Computed values

We ran r²SCAN on WNi9Ge2 [P4/mmm] and found that its calculated band gap is 0.00 eV.
We ran HSE on Fr2LiAlAs2 [Ibam] and found that its calculated band gap is 1.73 eV.
When Fr4CoO4 [C2/m] is calculated with r2SCAN+U+rVV10, the calculated band gap is 1.25 eV.
When Nd2US5 [Pnma] is calculated with HSE (remark: 4f levels left out), the calculated band gap is 1.54 eV.
When NaLiPaTe3 [Cmcm] is calculated with HSE, the calculated band gap is 2.10 eV.
We ran HSE on C3H8NaO6P [P21/c] and found that its calculated band gap is 5.99 eV.
When Nb4Cu3 [P6/mmm] is calculated with r²SCAN, the calculated band gap is 0.00 eV.
When Zr3Au4Ge4 [Pm] is calculated with r²SCAN, the calculated band gap is 0.00 eV.
We ran HSE on Li2ThP2 [P-3m1] and found that its calculated band gap is 1.72 eV.
We ran HSE on Y3AlO6 [Cmc21] and found that its calculated band gap is 6.07 eV.
When RaTeSe2 [Pm] is calculated with HSE, the calculated band gap is 0.00 eV.
We ran r2SCAN+U on TlNiP3O9 [R3] and found that its calculated band gap is 4.90 eV.
We ran HSE on Li2Sr8B20O36(B2O5)(OH)2 [P-1] and found that its calculated band gap is 6.10 eV.
When SrSn2Te4 [Cmcm] is calculated with HSE, the calculated band gap is 0.00 eV.
We ran HSE on AgTeSe [P1] and found that its calculated band gap is 0.77 eV.
We ran HSE on LiNpICl4 [C2/m] and found that its calculated band gap is 2.35 eV.
We ran HSE on Na2CuP4O12 [C2/c] and found that its calculated band gap is 4.69 eV.
We ran HSE on Rb6H2ICl3 [C2/m] and found that its calculated band gap is 4.41 eV.
When Rb2InSnBr5 [Cmc21] is calculated with r2SCAN+rVV10, the calculated band gap is 1.84 eV.
When Y7InS5 [Cmcm] is calculated with HSE, the calculated band gap is 0.00 eV.
When Pb(SeH)Br [C2/m] is calculated with HSE, the calculated band gap is 2.35 eV.
When BaSrZn2SnSi [P3m1] is calculated with HSE, the calculated band gap is 0.00 eV.
When C10H22N2O [C2/c] is calculated with HSE, the calculated band gap is 6.32 eV.
When TlGdP2S6 [P21] is calculated with HSE, the calculated band gap is 2.64 eV.
We ran HSE on CaMgIn4S8 [R3m] and found that its calculated band gap is 1.52 eV.
We ran HSE on potassium hexafluorophosphate [R-3] and found that its calculated band gap is 10.07 eV.
When TiFe4Sn [F-43m] is calculated with HSE, the calculated band gap is 0.00 eV.
When Au2BiP2 [C2/m] is calculated with r²SCAN, the calculated band gap is 0.05 eV.
When Tl4ScPu3S8 [R-3m] is calculated with HSE, the calculated band gap is 2.19 eV.
When Li3Mn2PuS6 [C2/m] is calculated with HSE, the calculated band gap is 0.00 eV.
When CsCuPaTe4 [P21/m] is calculated with HSE, the calculated band gap is 0.00 eV.
When YCo9Zn2 [P4/mbm] is calculated with r²SCAN, the calculated band gap is 0.00 eV.